First-principles data

loss of the acetylacetonate ligand from Ir(acac)(CO)<sub>2</sub>* to give Ir(CO)<sub>2</sub>* + acac* on Ir(211) bearing 4.4 preadsorbed Al per nm², 1.82 nm² cell, acac: acetylacetonate | RPBE//rev-vdW-DF2 (remark: an adsorbed state may be short-lived; no saddle, as the path falls straight to the products) | maximum energy along the proposed reaction path, relative to the adsorbed reactant 0.31 eV
gaseous Si(OtBu)2, name: bis(tert-butoxo)silicon | binary-encounter-Bethe (BEB) theory on G0W0 levels//ωB97X-D3(BJ) (remark: not checked against measurements) | electron collisional ionisation rate coefficient in a Maxwellian plasma with kT_e = 2 eV 6.4e-16 m³/s | electron collisional ionisation rate coefficient in a Maxwellian plasma with kT_e = 3 eV 5.3e-15 m³/s | electron collisional ionisation rate coefficient in a Maxwellian plasma with kT_e = 5 eV 3.6e-14 m³/s | electron collisional ionisation rate coefficient in a Maxwellian plasma with kT_e = 10 eV 2e-13 m³/s
gaseous SiH3OCH2CH3 | ωB97X-D3(BJ) | dipole moment 1.22 D
amorphous In-Zn oxide (In:Zn = 1:2), O atom (bonded to 1 In and 3 Zn at 1.99 to 2.17 Å), defect-free, quenched sample 7 | HSE06 on r2SCAN geometries (remark: such values missed their lab check; a learned potential made the glass; the sign means little, as η is near 1) | ¹⁷O quadrupolar coupling constant C_Q -3.31 MHz
the aqueous cleavage of the Si-N bond of SiF3-NHSiH3 (a cluster model of silicon nitride) by H3PO4, 6 further explicit waters, etchant at 1 mol/L, associative path | PBE0-D3(BJ)/SMD//B3LYP-D4 (remark: this method missed its lab check; ωB97M-V's Si-N barriers are far below those from measured etch rates) | activation free energy at 25 °C (largest rise from the reactants or any earlier minimum) 40.9 kJ/mol | log₁₀(k<sub>TST</sub>/s⁻¹) per bond (25 °C, [etchant] = 1 M) 5.6
amorphous oxide with a metal composition of In:Ga:Zn = 3:2:1, O atom (neighbours Ga at 1.82 Å (which has 4 O), In at 2.08 Å (6 O), In at 2.14 Å (6 O)), defect-free, melt-quenched sample 1, broadened by 1 eV, energy scale aligned to the experimental peak of ZnO | r2SCAN with half a core hole (remark: not checked against measurements; a learned potential made the glass) | O K-edge XAS peak cross-section (1st of 4 peaks) 0.84 Mb | O K-edge absorption cross section at the 2nd of 4 peaks 0.85 Mb | O K-edge absorption cross section at the 3rd of 4 peaks 1.02 Mb | photoabsorption cross-section σ at O K-edge peak 4 of 4 0.39 Mb
Re [P63/mmc], N migration by the interstitial mechanism, in the fastest direction, along [001], under 1 bar each of NH3 and H2, as if the solution stayed dilute and no compound formed | RPBE + harmonic transition-state theory on rescaled r2SCAN geometries and vibrations (remark: the same calculation in r2SCAN missed its lab check on diffusivities) | log10 permeability in atoms/(m·s) at 100 °C -16.7 | log10 permeability in atoms/(m·s) at 400 °C 1.7 | log10 permeability in atoms/(m·s) at 800 °C 10.5
HfZrO4 [Pc], Al on Zr's site next to W on Hf's site, polar orthorhombic phase, Hf and Zr in alternate (001) planes, charge -3, spin 1, about C1 symmetry, nucleus: Zr with 7 O at 2.04 to 2.29 Å, 3.44 Å from the atom with the most spin | PBEsol on HSE06 geometries (remark: hardly checked against measurements for such a metal; the isotropic part lacks core polarization) | anisotropic component (A∥ − A<sub>iso</sub>)/2 of the ⁹¹Zr hyperfine tensor 0.54 MHz